| crystal | symmetry | system | functional | remark | result |
|---|---|---|---|---|---|
| monoclinic Zr4RuSi4 | C2/m | - | r²SCAN | - | unit cell dimension a 9.875 angstrom; b 3.810 angstrom; cell parameter along the c axis 8.696 angstrom; ρ 6.220 g cm⁻³; ⟨dNN⟩ 2.558 angstrom; cell angle beta (conventional cell) 109.3 degrees |
| orthorhombic ZnPt4Ni2Pd2 | Imm2 | - | r2SCAN+rVV10 | doubtful: it includes the strain energy of another functional's geometry | heat of formation -0.17 eV atom⁻¹ |
| Ti4Ru2NiAl9 | P4mm | - | GGA-PBEsol | - | C33 186.1 GPa; C44 101.6 GPa; νH 0.288; longitudinal sound velocity vl (polycrystalline) 6.839 km s⁻¹; shear sound speed (polycrystalline) 3.734 km s⁻¹; elastic Debye temperature θD 507.2 K |
| trigonal PdPt6Sn4 | P3m1 | - | GGA-PBEsol | - | atomic volume 17.6 Å^3/atom |
| rhombohedral Y3Pd2Al7 | R-3m | - | vdW-DF2 | - | heat of formation -0.69 eV atom⁻¹ |
| orthorhombic TiCoSi | Pnma | uniaxial strain ∥ [100]: +2% | GGA-PBEsol | - | calculated electronic band gap 0.00 eV |
| cubic TaNi3 | Pm-3m | - | r²SCAN | - | heat of formation -0.16 eV atom⁻¹ |
| tetragonal AgCuCdSiS4 | I-4 | - | evGW0@r2SCAN | - | calculated direct band gap 1.816 eV |